Calculated properties

crystal & symmetry & system & method & result \\
\hline
B$_{3}$Mo & R-3m, no. 166 & at the lattice parameters of CrB$_{3}$ & DFT-LDA & DOS near E$_{F}$ (about ±0.2 eV) 0.208 states/eV per atom \\
Co$_{2}$Fe$_{4}$NiPd & P4mm, no. 99 & external pressure of 2 GPa & r²SCAN & DOS near E$_{F}$ (about ±0.2 eV) 0.613 states/eV per atom; electron spin polarization in an energy window around E$_{F}$ -60.22 %; maximum atom-resolved spin moment 3.102 Bohr magnetons \\
Bi3Sb2Se & Immm & - & HSE & DOS near E$_{F}$ (about ±0.2 eV) 0.445 states/eV per atom \\
B$_{4}$CrFe$_{2}$Mg & Pmmm, no. 47 & - & rVV10 & DOS near E$_{F}$ (about ±0.2 eV) 0.396 states/eV per atom; electron spin polarization in an energy window around E$_{F}$ 2.67 %; maximum atom-resolved spin moment 1.139 Bohr magnetons \\
AuCu & Pm-3m, no. 221 & +1.2% biaxial strain parallel to (001) & SG4 & DOS near E$_{F}$ (about ±0.2 eV) 0.302 states/eV per atom; mean Fermi velocity ⟨v$_{F}$⟩ 10.78 10⁵ m/s; average in-plane normal stress (+ tensile, − compressive) -0.324 GPa \\
BiPt & P6$_{3}$/mmc, no. 194 & at the lattice parameters of PtSb & r²SCAN & DOS near E$_{F}$ (about ±0.2 eV) 0.426 states/eV per atom; Hill shear modulus 36.29 GPa; Hill-averaged Young's modulus 102.3 GPa; elastic constant C$_{11}$ 219.1 GPa; elastic constant C$_{12}$ 181.5 GPa; elastic constant C$_{13}$ 153.5 GPa \\
F$_{2}$OTa & P4/mmm, no. 123 & - & GGA-PBEsol & DOS near E$_{F}$ (about ±0.2 eV) 0.415 states/eV per atom; mean Fermi velocity ⟨v$_{F}$⟩ 4.860 10⁵ m/s; Hill shear modulus 49.77 GPa; Hill-averaged Young's modulus 134.7 GPa; elastic constant C$_{11}$ 337.6 GPa; elastic constant C$_{12}$ 20.44 GPa \\
Bi$_{2}$Cu$_{2}$SbSn & Cm, no. 8 & - & rev-vdW-DF2 & DOS near E$_{F}$ (about ±0.2 eV) 0.332 states/eV per atom \\
AlPt$_{2}$Ti & P4/mmm, no. 123 & - & r²SCAN & DOS near E$_{F}$ (about ±0.2 eV) 0.710 states/eV per atom; mean Fermi velocity ⟨v$_{F}$⟩ 3.693 10⁵ m/s \\
AgCu$_{4}$Ga & Cmmm, no. 65 & - & LDA (VWN) & DOS near E$_{F}$ (about ±0.2 eV) 0.299 states/eV per atom \\
Co$_{4}$Fe$_{3}$Sn$_{2}$ & P-3m1, no. 164 & at the lattice parameters of Fe$_{3}$Co$_{4}$Ge$_{2}$ & r²SCAN & DOS near E$_{F}$ (about ±0.2 eV) 0.404 states/eV per atom; electron spin polarization in an energy window around E$_{F}$ -25.16 %; maximum atom-resolved spin moment 2.970 Bohr magnetons \\
B2 CoSi & - & -3% biaxial strain parallel to (001) & DFT-LDA & DOS near E$_{F}$ (about ±0.2 eV) 0.739 states/eV per atom; mean Fermi velocity ⟨v$_{F}$⟩ 3.143 10⁵ m/s; electron spin polarization in an energy window around E$_{F}$ -17.67 %; maximum atom-resolved spin moment 0.336 Bohr magnetons \\